Computed values

compound	symmetry	system	theory	remark	result
SrLaCoH6(1 1 0) surface	F-43m	10.3 Å film	rMS-RPBEl	doubtful	vacuum work function 2.68 eV
delafossite copper gallium oxide	R-3m	point defect Ru_Ga, 14.3% Ru	HSE	-	a-axis lattice constant 3.009 Å; lattice constant c 17.12 Å; avg. dopant–NN distance (6 neighbors) 2.052 Å; relative change in volume per atom 1.388 %
HfTa3Si2(1 1 0) surface	Fmm2	4.4 Å film	GGA-PBEsol	-	average DOS within approximately ±0.2 eV of the Fermi level 0.791 states/eV per atom
BaPbFeNbO6	F-43m	-	HSE	-	atomic volume 13.0 Å3/atom
RhAuIn4	P4/mmm	(101) surface, 3.7 Å film	r²SCAN	-	surface energy per unit area 0.75 J/m²
HfZr5C5	P-1	neutral C vacancy (site 2 of 3), 33-atom cell	r²SCAN	-	mean outward NN displacement Δr around the defect 0.092 Å; largest displacement of a host atom 0.104 Å
Y5Cu4Al	P4/mmm	-	HSE	-	calculated energy band gap 0.00 eV
Gd2B3C2(0 1 0) surface	Cmmm	13.6 Å film	HSE	-	vacuum work function 5.26 eV
Cd3Zn5S5Se3	Cm	-	HISS	-	calculated largest energy gap near the Fermi level 2.705 eV; calculated E_LUMO − E_HOMO 2.705 eV
NbNi4P2(0 0 1) surface	P42/mnm	8.8 Å film	DFT-LDA	-	vacuum work function 5.00 eV
YTl2InBr6	R3	point defect Cd_In, 1 in 4	DD-r2SCANH	-	calculated E_LUMO − E_HOMO 1.863 eV; net spin magnetic moment per cell 1 μB; highest spin magnetic moment among all atomic sites 0.493 μB
Pb4S3Se	P-1	point defect As_Se, 1 in 4	HSE	doubtful	net spin magnetic moment per cell 0.000 μB; highest spin magnetic moment among all atomic sites 0.000 μB
LaYAl2(1 1 0) surface	P4/mmm	10.3 Å film	DFT-LDA	-	average DOS within approximately ±0.2 eV of the Fermi level 0.661 states/eV per atom
BaCoTe2O8	C2/m	(100) surface, 8.4 Å film	HISS	-	EA 4.45 eV
Ba2CuSi2O7	P-421m	-	DFT-LDA	-	magnetization M 0.01 μB/atom
Y5AgSe2S2	C2/m	-	r²SCAN	-	average DOS within approximately ±0.4 eV of the Fermi level 0.468 states/eV per atom; excess enthalpy over a mechanical mixture of C2/m Y5AgSe4 and C2/m Y5AgS4 4.021 meV per atom